Calculated properties

* La<sub>4</sub>As<sub>2</sub>TeS (Imma, orthorhombic): HSE06 DOS within ~0.4 eV of E<sub>F</sub> 0.335 states/eV per atom
* Ti<sub>3</sub>NbMn<sub>4</sub> (Pmmm, orthorhombic), vanadium at the Ti position (14-fold site), substituted fraction x = 1/12: optB88-vdW DOS within ~0.4 eV of E<sub>F</sub> 0.960 states/eV per atom
* Pt<sub>5</sub>SnP (P4/mmm, tetragonal), neutral Pt vacancy defect (Vac<sub>Pt</sub>) (11-fold site), 28-site supercell: r²SCAN-L DOS within ~0.4 eV of E<sub>F</sub> 0.369 states/eV per atom
* Ga2Al2N3P (R3m), Hg substituting for Al (3-fold site), 1 in 8: BEEF-vdW DOS within ~0.4 eV of E<sub>F</sub> 0.051 states/eV per atom
* TaPd<sub>9</sub>Sb<sub>2</sub> (P4/mmm, tetragonal), neutral Sb vacancy defect (Vac<sub>Sb</sub>), 24-site supercell: r²SCAN+SOC DOS within ~0.4 eV of E<sub>F</sub> 0.414 states/eV per atom
* Zr2ZnSi (C2), Nb substituting for Zr (next to 3 Si and 4 Zn), 1 in 14: SOGGA DOS within ~0.4 eV of E<sub>F</sub> 0.648 states/eV per atom
* Ti<sub>5</sub>Si<sub>3</sub>O (P6<sub>3</sub>/mcm, hexagonal), Zr at the Ti position (Zr<sub>Ti</sub>) (8-fold site), with 10% zirconium: r²SCAN+D3(BJ)-ATM DOS within ~0.4 eV of E<sub>F</sub> 0.510 states/eV per atom
* La<sub>9</sub>Al<sub>3</sub>O<sub>2</sub> (P-3m1, trigonal): r2SCAN DOS within ~0.4 eV of E<sub>F</sub> 0.857 states/eV per atom